Computed values

* V₅S₄ [I4/m]: optPBE-vdW average DOS within approximately ±0.4 eV of the Fermi level 0.654 states/eV per atom